Simulation summary

| Formula | System | Functional | Remark | Stable charge across the gap of amorphous InGa3Zn2O8 [e] |
|---|---|---|---|---|
| near-interfacial C_i defect in an a-Al2O3/a-InGa3Zn2O8 stack | 0.8 Å into the amorphous InGa3Zn2O8 from interface 2, bonded to 1 Ga + 2 O at charge +2, bonded to 1 Ga + 1 In + 1 O at charge 0 | HSE06 | one site in one model; shallow levels aren't counted; includes a wider rearrangement of the stack | 2 |